Computed values

| crystal | case | method | remark | adsorption energy relative to that on the clean surface (positive = destabilized) [eV] |
|---|---|---|---|---|
| CH₂OH adsorbed at Ru(101̄5) with 1.2 nm⁻² of pre-adsorbed chd | 1.69 nm² cell, chd: 1,3-cyclohexadiene | r2SCAN+rVV10//rev-vdW-DF2 | the same calculation in rev-vdW-DF2 missed its lab check on clean surfaces; the clean surface's cell may differ in width | 0.40 |